Calculated properties

Compound & Space group & Theory & Result \\
\hline
AgGeBO$_{4}$ & I$\bar{4}$ & r²SCAN & effective mass of electrons in the (001) plane 0.41 m_e; m$_{e}$*[001] 0.43 m_e \\
K3CaMn2Br9 & P-3m1 & r2SCAN+U+rVV10 & effective mass of electrons in the (001) plane 1.2 m_e; m$_{e}$*[001] 1.7 m_e \\
Fe$_{2}$PoBr$_{8}$ & C2/m & r2SCAN+U+rVV10 & conduction-band effective mass along a 0.81 m_e; electron effective mass along b 2.1 m_e; m$_{e}$*[001] 3.1 m_e \\
Ba$_{2}$Zn$_{2}$(PO$_{4}$)$_{2}$(TeO$_{3}$) & P2$_{1}$/c & r²SCAN & electron effective mass at 4° from the a axis 8.6 m_e; electron effective mass along b 16 m_e; effective electron mass at 4° to the ab-plane normal 18 m_e \\
Ga$_{2}$PaBr$_{6}$ & R$\bar{3}$ & r2SCAN+rVV10 & effective mass of electrons in the (001) plane 12 m_e; m$_{e}$*[001] 5.8 m_e \\
juangodoyite Na$_{2}$Cu(CO$_{3}$)$_{2}$ & - & r²SCAN & electron m* at 3° relative to the c axis 8.8 m_e; electron effective mass along b 13 m_e \\
Rb$_{2}$KZnCl$_{5}$ & I4/mcm & r2SCAN+rVV10 & effective mass of electrons in the (001) plane 0.47 m_e; m$_{e}$*[001] 0.44 m_e \\
NaZn(OH)$_{3}$·3H$_{2}$O & P$\bar{1}$ & r2SCAN+rVV10 & electron effective mass at 5° from the a axis 0.46 m_e; electron effective mass m* along a direction tilted 10° from the reciprocal axis b* 0.55 m_e; electron m* at 13° relative to the c axis 0.56 m_e \\
Cs2CuBr3 & C2/c & r2SCAN+rVV10 & electron effective mass along b 0.34 m_e; electron m* at 5° relative to [101] 0.36 m_e; electron m* at 5° relative to [10$\bar{1}$] 0.42 m_e \\
double perovskite La$_{2}$CoIrO$_{6}$ & - & r2SCAN+U & effective electron mass at 5° to the ab-plane normal 1.4 m_e; electron effective mass at 5° from the a axis 2.8 m_e; electron effective mass along b 4.9 m_e \\
AlSnO(BO3) & Pnma & r²SCAN & electron effective mass along b 1.0 m_e; m$_{e}$*[001] 1.8 m_e; conduction-band effective mass along a 2.7 m_e \\
GdYO$_{3}$ & Pnma & r²SCAN & m$_{e}$*[001] 21 m_e; conduction-band effective mass along a 29 m_e \\
AcGeF$_{7}$ & P2$_{1}$/m & r²SCAN & electron m* at 5° relative to [10$\bar{1}$] 0.55 m_e; electron effective mass along b 0.65 m_e; electron m* at 9° relative to [101] 0.67 m_e \\
CuNbO$_{3}$F & P$\bar{1}$ & r²SCAN & electron effective mass at 20° from the normal to the bc plane 9.4 m_e; electron m* at 33° relative to the c axis 17 m_e \\
Ba3Ga3N5 & C2/c & r²SCAN & electron effective mass along b 0.33 m_e; electron effective mass at 3° from the a axis 0.34 m_e; effective electron mass at 3° to the ab-plane normal 0.41 m_e \\
Na$_{3}$Sc$_{3}$RhO$_{8}$ & R$\bar{3}$m & r²SCAN & effective mass of electrons in the (001) plane 2.4 m_e \\
FrNa$_{2}$SbS$_{4}$ & I$\bar{4}$2m & r2SCAN+rVV10 & effective mass of electrons in the (001) plane 1.1 m_e; m$_{e}$*[001] 0.87 m_e \\
In$_{2}$HfF$_{6}$ & P$\bar{3}$m1 & r2SCAN+rVV10 & effective mass of electrons in the (001) plane 0.48 m_e; m$_{e}$*[001] 0.91 m_e \\
BaTiRuO$_{6}$ & P312 & r²SCAN & effective mass of electrons in the (001) plane 3.9 m_e \\
monoclinic Na3CuSnSe4 & No. 14 & r2SCAN+rVV10 & electron effective mass at 11° from the a axis 0.25 m_e; electron effective mass along b 0.26 m_e; effective electron mass at 11° to the ab-plane normal 0.29 m_e \\
Rb$_{2}$Li$_{2}$PuO$_{4}$ & C2/m & r²SCAN & electron effective mass along b 17 m_e; electron effective mass at 8° from the normal to the bc plane 31 m_e \\
AgGaP$_{2}$O$_{7}$ & P2$_{1}$/c & r²SCAN & electron m* at 8° relative to [101] 0.48 m_e; effective electron mass m*$_{e}$ (∥ [10$\bar{1}$]) 0.52 m_e; electron effective mass along b 0.52 m_e \\
Bi2Cu2ZrO4S2 & I4/mmm & r²SCAN & effective mass of electrons in the (001) plane 0.24 m_e; m$_{e}$*[001] 0.57 m_e \\
MnV$_{5}$(PO$_{4}$)$_{6}$ & P1 & r2SCAN+U & electron m* at 7° relative to [10$\bar{1}$] 39 m_e \\